Task: estimate the DFT-PBEsol result for rhombohedral PtPd<sub>4</sub> (space group R-3m) (ε_[0001] = +1%, uniaxial).
Answer: mean transverse normal strain -0.318 %

Task: estimate the DFT-PBEsol result for trigonal Cu<sub>2</sub>FeSSe<sub>2</sub> (space group P3m1) (ε_[11-20] = +1%, uniaxial).
Answer: mean transverse normal strain -0.373 %

Task: estimate the DFT-PBE result for tetragonal LaAlO<sub>3</sub> (space group I4/mcm) (ε_[001] = +1.5%, uniaxial).
Answer: mean transverse normal strain -0.422 %

Task: estimate the DFT-PBE result for Ge3Si (space group P-4m2) (-1% uniaxial strain along [001]).
Answer: mean transverse normal strain 0.269 %

Q: What does rev-vdW-DF2 give for CdI2-type FeBr<sub>2</sub> (ε_[11-20] = -0.5%, uniaxial)?
A: The mean transverse normal strain is 0.126 %.

Task: estimate the DFT-PBEsol result for RbLi4La (space group P6/mmm) (-3% [0001] uniaxial strain).
Answer: mean transverse normal strain 0.558 %

Task: estimate the DFT (r2SCAN) result for tetragonal Ba<sub>2</sub>TiSnO<sub>6</sub> (space group P4/mmm) (ε_[001] = -1.2%, uniaxial).
Answer: mean transverse normal strain 0.308 %

Q: What does DFT-PBEsol give for AgCuSe (space group P4/nmm) (+0.5% uniaxial strain along [110])?
A: The mean transverse normal strain is -0.218 %.

Task: estimate the DFT-PBE result for ilmenite-type MnNiO<sub>3</sub> (ε_[1-100] = +1.5%, uniaxial) (remark: not the ground state).
Answer: mean transverse normal strain -0.475 %

Q: What does DFT-PBE give for rhombohedral HfTi<sub>2</sub>Nb<sub>2</sub>N<sub>5</sub> (space group R3m) (ε_[0001] = -2%, uniaxial)?
A: The mean transverse normal strain is 0.620 %.

Q: What does PBE+D3(BJ) give for hexagonal InGaS<sub>2</sub> (space group P-6m2) (ε_[1-100] = -0.75%, uniaxial)?
A: The mean transverse normal strain is 0.186 %.

Q: What does DFT (r2SCAN) give for hexagonal NbMoPt<sub>6</sub> (space group P-6m2) (ε_[0001] = -2%, uniaxial)?
A: The mean transverse normal strain is 0.610 %.